r2SCAN, corrected for spin-orbit coupling predicts that 2H-SnS2 has a computed band gap of 1.9 eV. In the lab, it shows a band gap of 2.3 eV (hexagonal). B3LYP gives the cadmium scandium sulfide CdSc2S4 (Fd-3m) a computed band gap of 2.3 eV. When CdSc2S4 (Fd-3m) is measured, the band gap is 2.3 eV (spinel).